Simulation summary

- monoclinic HfO2 (P21/c), C on O's site next to Sr on Hf's site, in its lowest form at each charge: HSE06 hybrid DFT (remark: the supercell may bias an open shell's anisotropy; its two charges lie on unlike sites or axes; a charge isn't stable at this strain; not checked against measurements) CTL (-1/-2) referenced to the valence band edge, +2% in-plane biaxial strain on (001) 3.830 eV